Computed values

monoclinic TiAl5 (space group C2/m), substitutional In on the Al site (In_Al) (site 1 of 3), 1/30 substitution / DFT (PBEsol) / density of states within about 0.4 eV of the Fermi level: 0.648 states/eV per atom